DFT results

At the r²SCAN+U level, VSiO(PO4)2 [P-1] shows a free energy of adsorbed OH of 0.15 eV.

At the r²SCAN+U level, triclinic NiO<sub>6</sub>V<sub>2</sub> shows a free energy of adsorbed OH of 2.58 eV, an overpotential of oxygen evolution of 1.35 V and a free energy of the step from OH to O of 2.36 eV.

At the DFT-r2SCAN level, Gd<sub>2</sub>O<sub>6</sub>W [P2<sub>1</sub>2<sub>1</sub>2<sub>1</sub>] shows a free energy of adsorbed OH of 1.76 eV, an overpotential of oxygen evolution of 1.21 V, a free energy of the step from OH to O of 2.44 eV and a distance from 1.6 eV of the free energy of the step from OH to O of 0.84 eV.

According to r²SCAN+U, Ni3CoO4 [Cmmm] has a free energy of adsorbed OH of 1.39 eV, an overpotential of oxygen evolution of 0.59 V, a free energy of the step from OH to O of 1.82 eV and a distance from 1.6 eV of the free energy of the step from OH to O of 0.22 eV.

At the r²SCAN+U level, spinel ZnFe2O4 [Fd-3m] shows a free energy of adsorbed OH of 0.96 eV, an overpotential of oxygen evolution of 1.08 V and a free energy of the step from OH to O of 2.31 eV.

At the r²SCAN+U level, CrVO3 [R32] shows a free energy of adsorbed OH of 0.33 eV, an overpotential of oxygen evolution of 0.53 V and a free energy of the step from OH to O of 1.17 eV.

According to r²SCAN+U, MgNi4O8 [R-3m] has a free energy of adsorbed OH of 1.69 eV, an overpotential of oxygen evolution of 1.04 V, a free energy of the step from OH to O of 2.27 eV and a distance from 1.6 eV of the free energy of the step from OH to O of 0.67 eV.

According to r²SCAN+U, CrMoO4 [P-421m] has a free energy of adsorbed OH of 0.72 eV, an overpotential of oxygen evolution of 0.31 V, a free energy of the step from OH to O of 1.54 eV and a distance from 1.6 eV of the free energy of the step from OH to O of 0.06 eV.

At the r²SCAN+U level, BFe<sub>2</sub>O<sub>6</sub>Rh [Pm] shows a free energy of adsorbed OH of 0.31 eV.